DFT results

Ni2CuSn [Ama2] (under an applied pressure of 4 GPa) was studied in LDA, where its density of states within about 0.2 eV of the Fermi level equals 0.580 states/eV per atom.